{"formula": "L12 HfRh₃", "xc": "TPSS", "near-Fermi-level density of states (DOS, window half-width ≈ 0.4 eV) [states/eV per atom]": 0.869}
{"formula": "NbWSe4", "sg": "P-6m2", "case": "P substituting for Se (next to 3 W), 6.25% P", "xc": "GFN1-xTB (tight binding)", "near-Fermi-level density of states (DOS, window half-width ≈ 0.4 eV) [states/eV per atom]": 0.658}
{"formula": "TaNbN", "sg": "P3m1, #156", "xc": "PBEsol", "near-Fermi-level density of states (DOS, window half-width ≈ 0.4 eV) [states/eV per atom]": 0.420}
{"formula": "NaLiHg", "sg": "P-6m2", "case": "In substituting for Li, 1 in 12", "xc": "PBEsol", "near-Fermi-level density of states (DOS, window half-width ≈ 0.4 eV) [states/eV per atom]": 0.450}
{"formula": "LaYAl₆", "sg": "P6̄m2, #187", "xc": "PBE", "near-Fermi-level density of states (DOS, window half-width ≈ 0.4 eV) [states/eV per atom]": 0.326}
{"formula": "Zr₃Ta₂C₅", "sg": "R3̄m, #166", "case": "N replacing C (N_C) (site 3 of 3), doped with 20% nitrogen", "xc": "r2SCAN", "near-Fermi-level density of states (DOS, window half-width ≈ 0.4 eV) [states/eV per atom]": 0.254}
{"formula": "HfTa₂Nb₃N₆", "sg": "Pm, #6", "case": "Pb replacing Nb (Pb_Nb) (site 1 of 3), site fraction 1/6", "xc": "optB88-vdW", "near-Fermi-level density of states (DOS, window half-width ≈ 0.4 eV) [states/eV per atom]": 0.290}
{"formula": "C₂Si₃", "sg": "Cm, #8", "xc": "PBEsol", "near-Fermi-level density of states (DOS, window half-width ≈ 0.4 eV) [states/eV per atom]": 0.206}
{"formula": "NbSi₃C₄", "sg": "P3m1, #156", "xc": "PBEsol", "near-Fermi-level density of states (DOS, window half-width ≈ 0.4 eV) [states/eV per atom]": 0.315}
{"formula": "Ti3C2Si", "sg": "P63/mmc", "case": "N substituting for C, 25% N", "xc": "PBEsol", "near-Fermi-level density of states (DOS, window half-width ≈ 0.4 eV) [states/eV per atom]": 0.338}
{"formula": "Rh₂CdPbGe₂", "sg": "Cm, #8", "xc": "LDA", "near-Fermi-level density of states (DOS, window half-width ≈ 0.4 eV) [states/eV per atom]": 0.481}
{"formula": "Mg₂AgCuAs₂", "sg": "P4̄m2, #115", "case": "P replacing As (P_As), site fraction 1/8", "xc": "AM05", "near-Fermi-level density of states (DOS, window half-width ≈ 0.4 eV) [states/eV per atom]": 0.091}